{"formula": "NaAu3TiTe4", "sg": "P-43m, #215", "case": "neutral sodium-on-gold antisite defect, 36-atom supercell, elemental reference states", "xc": "HSE06", "remark": "doubtful: it includes the strain energy of another functional's geometry", "energy of formation [eV]": -0.89}
{"formula": "Hf3PdNi2Al3(10-10) surface", "sg": "P-62m, #189", "case": "12.0 Å thin film", "xc": "HSE06", "remark": "doubtful: it includes the strain energy of another functional's geometry", "surface energy [J/m²]": 2.35}
{"formula": "Ru3PtGeSi3(110) surface", "sg": "P4mm, #99", "case": "10.6 Å thin film", "xc": "r²SCAN+SOC", "remark": "doubtful", "density of states within about 0.2 eV of the Fermi energy [states/eV per atom]": 0.307}
{"formula": "MoMnFeGa", "sg": "F-43m", "case": "(110) surface, 6.1 Å film", "xc": "MACE-MPA-0 (machine-learned potential)", "surface energy [J/m²]": 1.96}
{"formula": "NaBaCoH6", "sg": "F-43m, #216", "xc": "DD-r²SCANH", "theoretical largest eigenvalue gap in the neighborhood of the Fermi level [eV]": 5.927, "theoretical electronic gap between occupied and empty levels [eV]": 5.927}
{"formula": "Tl2MnCl6", "sg": "Fm-3m, #225", "xc": "r²SCAN", "atomic volume [Å3/atom]": 25.5}
{"formula": "ScBi3Se6", "sg": "P21/m", "xc": "r²SCAN", "theoretical lowest direct bandgap [eV]": 1.159}
{"formula": "TiMoSi4(001) surface", "sg": "C2/m, #12", "case": "7.1 Å thin film", "xc": "HSE06", "remark": "doubtful: it includes the strain energy of another functional's geometry", "surface energy [J/m²]": 1.40}
{"formula": "LaRu2GeN(100) surface", "sg": "Cmcm, #63", "case": "5.9 Å thin film", "xc": "r²SCAN", "surface energy [J/m²]": 1.78}
{"formula": "RbK3Na2As2", "sg": "P3m1, #156", "case": "neutral sodium-on-potassium antisite defect (next to 4 As, 4 K and 3 Na), 32-atom supercell, elemental reference states", "xc": "HSE06", "remark": "doubtful: it includes the strain energy of another functional's geometry", "energy of formation [eV]": 0.04}
{"formula": "berndtite (tin disulfide)", "sg": "P-3m1, #164", "case": "two-dimensional crystal, 3-layer slab", "xc": "r²SCAN+rVV10", "theoretical electronic band gap [eV]": 1.89, "experimental value": "SnS2 (P-3m1): band gap 2.27 eV (monolayer)"}
{"formula": "zirconium tritelluride (ZrTe3)", "case": "two-dimensional crystal", "xc": "GGA-PBEsol", "theoretical electronic gap between occupied and empty levels [eV]": 0.000}
{"formula": "SrAgAl3Ga3", "sg": "P4mm, #99", "xc": "rMS-RPBEl", "atomic volume [Å3/atom]": 20.7}
{"formula": "In3GaSb4Se4Te8", "sg": "Pm, #6", "xc": "r²SCAN+D3(BJ)", "ΔHf [eV/atom]": -0.29}
{"formula": "CsSnSbBr6(11-20) surface", "sg": "P312, #149", "case": "3.7 Å thin film", "xc": "N12-SX", "theoretical electronic band gap [eV]": 3.01}
{"formula": "ZrAu(101) surface", "sg": "P4/mmm, #123", "case": "9.8 Å thin film", "xc": "rSCAN", "work function Φ [eV]": 4.27}
{"formula": "Mg6La3Zn3AsP8", "sg": "P31m", "case": "close pair", "xc": "GGA-PBEsol", "theoretical largest eigenvalue gap in the neighborhood of the Fermi level [eV]": 0.521, "theoretical electronic gap between occupied and empty levels [eV]": 0.521}
{"formula": "Co2Ge3(010) surface", "sg": "C2/c, #15", "case": "4.9 Å thin film", "xc": "HSE06", "theoretical electronic band gap [eV]": 0.00}
{"formula": "Zr3Pd5", "sg": "P4/mmm, #123", "xc": "HISS", "theoretical electronic band gap [eV]": 0.00}
{"formula": "ScPd5Si", "sg": "P4/mmm, #123", "case": "neutral scandium vacancy, simulation box of 28 atoms", "xc": "HSE06", "density of states within about 0.4 eV of the Fermi energy [states/eV per atom]": 0.225}
{"formula": "ScNb2B4(010) surface", "sg": "Immm, #71", "case": "8.4 Å thin film", "xc": "r²SCAN+rVV10", "surface energy [J/m²]": 4.15}
{"formula": "Hf5Ru4In(110) surface", "sg": "P4/mmm, #123", "case": "9.0 Å thin film", "xc": "r²SCAN", "surface energy [J/m²]": 2.12}
{"formula": "TlNiGaF6", "sg": "P312, #149", "case": "neutral oxygen interstitial defect, 27-atom supercell, elemental reference states", "xc": "r²SCAN", "energy of formation [eV]": 2.20}
{"formula": "Ti2Nb3Ta2C7", "sg": "Cm, #8", "case": "neutral carbon vacancy (site 3 of 7), 42-atom supercell, elemental reference states", "xc": "r²SCAN+SOC", "remark": "doubtful: it includes the strain energy of another functional's geometry", "energy of formation [eV]": 0.55}
{"formula": "LaNi4Ge2", "sg": "I4/mcm", "case": "(101) surface, 5.2 Å film", "xc": "r²SCAN", "work function Φ [eV]": 3.53}
{"formula": "Hf3Ni2Si4", "sg": "C2/m, #12", "xc": "GGA-PBEsol", "ΔHf [eV/atom]": -0.85}
{"formula": "V6AuSi", "sg": "Pm-3, #200", "case": "neutral vanadium-on-silicon antisite defect, simulation box of 32 atoms", "xc": "r²SCAN", "mean outward NN displacement Δr around the defect [Å]": 0.017, "largest host-atom relaxation distance [Å]": 0.020}
{"formula": "WMnPd14", "sg": "P4/mmm, #123", "case": "neutral palladium vacancy (site 4 of 5), 32-atom supercell, elemental reference states", "xc": "GGA-PBEsol", "energy of formation [eV]": 1.59}
{"formula": "calcium titanate (CaTiO3)", "sg": "R-3, #148", "case": "(10-11) face, 4.4 Å thin film", "xc": "LDA", "IP [eV]": 5.19}
{"formula": "Ca5Zn3", "sg": "Fmmm", "case": "Mg substituting for Zn (site 2 of 3), 1 in 12", "xc": "r²SCAN", "ΔE_sub [eV]": 0.73}
{"formula": "SnGeSeTe(010) surface", "sg": "Cc, #9", "case": "12.6 Å thin film", "xc": "LDA", "remark": "doubtful: it includes the strain energy of another functional's geometry", "surface energy [J/m²]": 0.42}
{"formula": "YSc2InN4(110) surface", "sg": "Imma, #74", "case": "11.5 Å thin film", "xc": "GGA-PBEsol", "IP [eV]": 3.82}